1. Ru2NbGa in P4/mmm: DFT (r2SCAN) reflectance at 450 nm 55 %, reflectance at 550 nm 58 %, reflectance at 633 nm 56 %, reflectance at 650 nm 55 %
2. Y2RuGa3 in #194: DFT (r2SCAN) reflectance at 450 nm 47 %, reflectance at 550 nm 48 %, reflectance at 633 nm 52 %, reflectance at 650 nm 53 %
3. ZrNi4In in F-43m: DFT (r2SCAN) reflectance at 450 nm 57 %, reflectance at 550 nm 54 %, reflectance at 633 nm 53 %, reflectance at 650 nm 56 %
4. Sc2PtSi3 in #69: DFT (r2SCAN) reflectance at 450 nm 46 %, reflectance at 550 nm 52 %, reflectance at 633 nm 51 %, reflectance at 650 nm 50 %
5. BaPt2SnSb in #129: DFT (r2SCAN) reflectance at 450 nm 35 %, reflectance at 550 nm 55 %, reflectance at 633 nm 58 %, reflectance at 650 nm 59 %
6. BaPd4CuSb2 in #166: DFT (r2SCAN) reflectance at 450 nm 42 %, reflectance at 550 nm 52 %, reflectance at 633 nm 52 %, reflectance at 650 nm 52 %
7. IrIn4S in #74: DFT (r2SCAN) reflectance at 450 nm 41 %, reflectance at 550 nm 45 %, reflectance at 633 nm 41 %, reflectance at 650 nm 41 %
8. SrAu6Zn6 in #71: DFT (r2SCAN) reflectance at 450 nm 73 %, reflectance at 550 nm 71 %, reflectance at 633 nm 76 %, reflectance at 650 nm 77 %
9. V3Cr3Si2 in #155: DFT (r2SCAN) reflectance at 450 nm 62 %, reflectance at 550 nm 61 %, reflectance at 633 nm 64 %, reflectance at 650 nm 64 %
10. Sr2Pt2Cd in #71: DFT (r2SCAN) reflectance at 450 nm 41 %, reflectance at 550 nm 43 %, reflectance at 633 nm 42 %, reflectance at 650 nm 43 %
11. HfZrInC in #164: DFT (r2SCAN) reflectance at 450 nm 47 %, reflectance at 550 nm 50 %, reflectance at 633 nm 49 %, reflectance at 650 nm 50 %
12. Sc5Ir4Al in #123: DFT (r2SCAN) reflectance at 450 nm 40 %, reflectance at 550 nm 51 %, reflectance at 633 nm 60 %, reflectance at 650 nm 61 %
13. Sc4IrCu2Ga in #166: DFT (r2SCAN) reflectance at 450 nm 41 %, reflectance at 550 nm 42 %, reflectance at 633 nm 45 %, reflectance at 650 nm 46 %
14. La2In3 in #43: DFT (r2SCAN) reflectance at 450 nm 53 %, reflectance at 550 nm 51 %, reflectance at 633 nm 55 %, reflectance at 650 nm 56 %
15. ScMgIn2 in #123: DFT (r2SCAN) reflectance at 450 nm 57 %, reflectance at 550 nm 63 %, reflectance at 633 nm 63 %, reflectance at 650 nm 62 %
16. Ti2MnIr2CuAl2 in #115: DFT (r2SCAN) reflectance at 450 nm 53 %, reflectance at 550 nm 53 %, reflectance at 633 nm 50 %, reflectance at 650 nm 50 %
17. Rb2Sn2BiP in #156: r2SCAN+rVV10 reflectance at 450 nm 39 %, reflectance at 550 nm 40 %, reflectance at 633 nm 36 %, reflectance at 650 nm 35 %
18. Sr2InBi2 in #36: r2SCAN+rVV10 reflectance at 450 nm 49 %, reflectance at 550 nm 47 %, reflectance at 633 nm 45 %, reflectance at 650 nm 44 %
19. Ti5RuPd4 in #123: DFT (r2SCAN) reflectance at 450 nm 45 %, reflectance at 550 nm 47 %, reflectance at 633 nm 47 %, reflectance at 650 nm 48 %
20. Ca2Co2RhIr2B4 in #69: DFT (r2SCAN) reflectance at 450 nm 46 %, reflectance at 550 nm 47 %, reflectance at 633 nm 50 %, reflectance at 650 nm 51 %
21. Y3As2Se in P-3m1: DFT (r2SCAN) reflectance at 450 nm 32 %, reflectance at 550 nm 26 %, reflectance at 633 nm 24 %, reflectance at 650 nm 22 %
22. Ag2ZnAl in #10: DFT (r2SCAN) reflectance at 450 nm 72 %, reflectance at 550 nm 74 %, reflectance at 633 nm 73 %, reflectance at 650 nm 72 %
23. Cu3AuZn2 in #15: DFT (r2SCAN) reflectance at 450 nm 50 %, reflectance at 550 nm 67 %, reflectance at 633 nm 78 %, reflectance at 650 nm 81 %
24. Zr2Se in #12: DFT (r2SCAN) reflectance at 450 nm 40 %, reflectance at 550 nm 46 %, reflectance at 633 nm 50 %, reflectance at 650 nm 51 %